Calculated properties

A surface Ge atom (bonded to H and 3 Ge; 0.4 Å below the adsorbate-free surface's top heavy atom) beside the adsorbed product of the step H2S → SH* + H* (H2S dissociates at a bond to H) on unpassivated germanium (100) in the p(2×2) tilted-dimer structure (coverage = 0.78/nm2) was studied in r2SCAN ΔSCF on r2SCAN+rVV10 geometries (remark: its lab check passed, but had no case like this; a 3p hole stands in for the 3d one; the product may have lower forms), where its Ge 3d5/2 binding energy (referenced to the vacuum level of the adsorbate-free surface, calibrated to one measured line) equals 33.96 eV, its Ge 3d5/2 binding energy shift relative to the substrate peak equals 0.16 eV, its initial-state component of the Ge 3d5/2 binding energy shift with respect to the substrate line equals 0.00 eV and its final-state term of ΔEB(Ge 3d5/2) relative to the substrate peak equals 0.16 eV.